Simulation summary

Formula	Symmetry	Method	Result	experiment
tetragonal ScNbAs₂	No. 141	DFT-r2SCAN	density 6.28 g/cm³; energy above competing phases 228 meV/atom; states at Fermi level 0.53 per eV per atom	-
Ru2Ir7C	P-3m1	DFT-r2SCAN	density 19.54 g/cm³; energy above competing phases 176 meV/atom; cohesive energy 6.87 eV/atom; states at Fermi level 0.90 per eV per atom	-
rhombohedral InCrS₃	No. 161	DFT-r2SCAN	density 4.49 g/cm³; cohesive energy 3.80 eV/atom	-
rhombohedral BaPbF₆	No. 148	DFT-PBEsol	density 6.34 g/cm³	-
ThAu2Ge2	I4/mmm	DFT-r2SCAN	density 12.54 g/cm³; energy above competing phases 72 meV/atom; cohesive energy 4.58 eV/atom; states at Fermi level 0.31 per eV per atom	-
tetragonal Cd₂NF	No. 141	r2SCAN+rVV10	density 7.51 g/cm³; energy above competing phases 237 meV/atom; cohesive energy 2.81 eV/atom; states at Fermi level 0.05 per eV per atom	-
hexagonal SrGaGe	No. 187	DFT-r2SCAN	density 5.14 g/cm³; energy above competing phases 21 meV/atom; states at Fermi level 0.34 per eV per atom	-
monoclinic XeCl₂	No. 13	r2SCAN+D3	density 2.87 g/cm³; energy above competing phases 11 meV/atom	-
tetragonal LaAu₂Si₂	No. 139	DFT-r2SCAN	density 9.98 g/cm³; energy above competing phases -33 meV/atom; cohesive energy 4.72 eV/atom; states at Fermi level 0.26 per eV per atom	-
LiCaTl	Pnma	DFT-r2SCAN	density 5.43 g/cm³; energy above competing phases 19 meV/atom; cohesive energy 2.28 eV/atom; states at Fermi level 0.51 per eV per atom	-
orthorhombic Cu₂MgGeSe₄	No. 31	r2SCAN+rVV10	density 5.02 g/cm³; energy above competing phases 27 meV/atom; cohesive energy 3.68 eV/atom	-
ilmenite CdSnO3	R-3	r2SCAN+rVV10	density 7.20 g/cm³; energy above competing phases 7 meV/atom; cohesive energy 4.38 eV/atom	CdSnO3 (perovskite type, Pnma): density = 7.615 g/cm³ (X-ray cell volume)
rhombohedral PbGeF₆	No. 166	r2SCAN+rVV10	density 6.52 g/cm³; energy above competing phases -97 meV/atom; cohesive energy 4.29 eV/atom	-
trigonal ordered CuTe₀.₂₅S₀.₇₅	No. 164	r2SCAN+rVV10	density 5.37 g/cm³; energy above competing phases 38 meV/atom; cohesive energy 3.73 eV/atom; states at Fermi level 0.52 per eV per atom	-
Ag3CuBr4	P-43m	r2SCAN+rVV10	density 5.32 g/cm³; energy above competing phases 72 meV/atom; cohesive energy 2.79 eV/atom	-
monoclinic Hg₂WO₄	No. 13	DFT-r2SCAN	density 7.93 g/cm³; cohesive energy 4.33 eV/atom	-
monoclinic Na₂PdF₄	No. 14	r2SCAN+rVV10	density 4.07 g/cm³; energy above competing phases -23 meV/atom; cohesive energy 3.81 eV/atom	-
α-GaGeTe	-	r2SCAN+rVV10	density 5.40 g/cm³; energy above competing phases -3 meV/atom; cohesive energy 3.48 eV/atom	density = 5.3 g/cm³ (rhombohedral, directly measured, below X-ray density)
orthorhombic BiSeI	No. 62	r2SCAN+rVV10	density 6.95 g/cm³; energy above competing phases -20 meV/atom; cohesive energy 2.73 eV/atom	density = 7.16 g/cm³ (298 K, X-ray)
TlOBr	R-3m	r2SCAN+rVV10	density 8.15 g/cm³; energy above competing phases 24 meV/atom	-
cubic Ba₄PtSe₃	No. 221	r2SCAN+rVV10	density 5.81 g/cm³; energy above competing phases 54 meV/atom; cohesive energy 4.85 eV/atom	-
hexagonal NaBaP	No. 189	DFT-r2SCAN	density 3.72 g/cm³; energy above competing phases -82 meV/atom; cohesive energy 3.15 eV/atom	-
monoclinic SbAsO₄	No. 11	r2SCAN+D4	density 4.88 g/cm³; energy above competing phases 26 meV/atom	-
rhombohedral Hf₂TiCS₂	No. 166	DFT-r2SCAN	density 8.95 g/cm³; cohesive energy 6.62 eV/atom; states at Fermi level 0.28 per eV per atom	-